1. MoWTa$_2$(110) surface (P4/mmm, #123), slab thickness = 9.1 Å: BEEF-vdW (remark: doubtful: it includes the strain energy of another functional's geometry) specific surface energy 2.9 J m-2
2. Bi3InTe6 (Cmc21): PBEsol computed widest DOS gap near the Fermi level E$_F$ 0.275 eV, computed E$_{gap}$ (HOMO-LUMO) 0.275 eV
3. K2PtTe2 (C2/m), neutral K vacancy, 35-atom cell, from the pure elements: r2SCAN defect formation energy 2.5 eV
4. MgRh2Zn2 (P4/mbm): r2SCAN+SOC formation energy per atom -0.4 eV atom⁻¹
5. Ga$_2$Mo$_2$Ti(100) surface (P4/mbm, #127), slab thickness = 6.7 Å: HSE06 (remark: doubtful: it includes the strain energy of another functional's geometry) specific surface energy 2.9 J m-2
6. W: HSE03 N(E) within ~0.4 eV of E$_F$ 0.365 states/eV per atom
7. CoPTe (Pmn2$_1$, #31), V$_{\mathrm{P}}^{0}$, 24 atoms per supercell: SG4 N(E) within ~0.4 eV of E$_F$ 0.392 states/eV per atom
8. CdMgZn$_2$S$_3$Se (Pm, #6): LDA V/N 22 Å^3/atom
9. AlInN$_2$ (Cm, #8), O$_{\mathrm{N}}$ (site 2 of 6), 1-in-16 replacement: HSE06 computed widest DOS gap near the Fermi level E$_F$ 1.815 eV, computed E$_{gap}$ (HOMO-LUMO) 0.000 eV; vs experiment: Al0.5In0.5N (alloy, wurtzite, P63mc): optical gap 2.56 eV (film, sputtered on sapphire, degenerate n-type 10^20-10^21 cm-3, Burstein-Moss shifted)
10. IrFeV$_3$Ta$_3$ (R3, #146): r2SCAN N(E) within ~0.4 eV of E$_F$ 0.689 states/eV per atom, G$_{VRH}$ 114.7 GPa, Hill-averaged Young's modulus 296.9 GPa, E$_{mix}$ (ref. V$_6$FeIr and Ta$_6$FeIr, both Pm-3) 29.57 meV per atom, Poisson's ratio (Hill) 0.294, longitudinal wave speed c$_L$ in a polycrystal 5.444 km/s
11. Cu$_2$BaSi(10-10) surface (P6$_3$/mmc, #194), slab thickness = 7.2 Å: r2SCAN+SOC specific surface energy 1.0 J m-2
12. Ag$_{10}$Pd$_7$Cu (Cm, #8), dopant pair: middle: HISS (remark: doubtful: it includes the strain energy of another functional's geometry) defect pairing energy (negative when pairing is favourable) 0.107 eV